Ga3Al2N4As (Cm, monoclinic) was studied in SevenNet-l3i5 (machine-learned potential), where its lowest zone-center optical phonon frequency (negative if imaginary) equals 87.70 cm^-1.
Within DFT (r2SCAN), MgCdZn2Te4 (P-42m, tetragonal) is found to have a lowest zone-center optical phonon frequency (negative if imaginary) of 45.10 cm^-1, an average lattice thermal conductivity at 300 K of 7.023 W m-1 K-1, a κ_L perpendicular to c at 300 K of 7.093 W m-1 K-1, a c-axis lattice thermal conductivity at 300 K of 6.882 W m-1 K-1 and an orientation-averaged phonon thermal conductivity at 300 K for isotopically pure material of 7.239 W m-1 K-1.